DFT results

Compound	Symmetry	Method	Remark	Result	observed
Ga5Sc18AuO36	P-3, no. 147	DFT-HSE06	-	ΔH_f -3.2 eV atom⁻¹	-
Y2BaO4	Pnma, no. 62	DFT-r2SCAN	-	r2SCAN high-frequency relative permittivity 4.01	-
AuCu	Cmmm, no. 65	DFT-r2SCAN	-	density ρ 14.92 g/cm3; crystal binding energy relative to isolated atoms 3.72 eV atom⁻¹; total DOS at the Fermi energy 0.286 per eV per atom	AuCu (tetra-auricupride, P4/mmm): density 15.03 g/cm³
ordered Ba0.5Ca0.5H2	P21/m, no. 11	a fit to the RPA's screening (on r2SCAN's bands)	-	screening parameter 1.22 Å⁻¹	-
Mn2Ca5O8(001) slab	Immm, no. 71	r2SCAN+U	-	surface energy σ 0.8 J m-2	-
NaTcO2	R-3m	DFT-r2SCAN	-	average volume per atom 11 Å³/atom	-
AgAlI3Br	Pnma	r2SCAN+rVV10	-	net spin moment 0.0 Bohr magnetons per atom	-
V7S8	P3121	DFT-r2SCAN	the magnetic order is undecided	maximum local magnetic moment 2.16 μ_B; saturation magnetisation μ_0M_s 0.05 T	-